Calculated properties

We ran HSE06 on a neutral carbon vacancy (site 1 of 7) in Ta₄Hf₃C₇ [P1] (42 atoms per supercell, pure elements as reference) (remark: doubtful: it includes the strain energy of another functional's geometry) and found that its energy of formation is 0.7 eV.
When a neutral palladium vacancy (next to 4 Fe and 8 Pd) in Pd₆FeW [P4/mmm] (32 atoms per supercell, pure elements as reference) is calculated with GGA-PBEsol, the energy of formation is 2.0 eV.
We ran SOGGA on neutral interstitial germanium in ordered Sn₀.₅Ge₀.₁Si₀.₄ [Cm] (30 atoms per supercell, pure elements as reference) and found that its energy of formation is 2.4 eV.
We ran r²SCAN on a neutral phosphorus vacancy (site 2 of 5) in Al₃In₃P₅As [P1] (24 atoms per supercell, pure elements as reference) and found that its energy of formation is 3.3 eV.
We ran GGA-PBEsol on a neutral mercury vacancy (5-fold site) in terlinguaite (Hg₂OCl) (32 atoms per supercell, pure elements as reference) (remark: doubtful: it relaxed to a cell whose proportions differ from the given one's by over 8%) and found that its energy of formation is 2.3 eV.
When neutral interstitial tin in SnHf₄C₂As [P6̄m2] (32 atoms per supercell, pure elements as reference) is calculated with SevenNet-0 (machine-learned potential), the energy of formation is 3.9 eV.
We ran LDA on a neutral arsenic-on-indium antisite defect (site 7 of 7) in GaIn₇AsSb₇ [Cm] (48 atoms per supercell, pure elements as reference) (remark: doubtful: it includes the strain energy of another functional's geometry) and found that its energy of formation is 1.3 eV.
We ran r²SCAN on a neutral Pd vacancy in La3PdGe3 [Imm2] (35-atom cell, from the pure elements) and found that its energy of formation is 1.7 eV.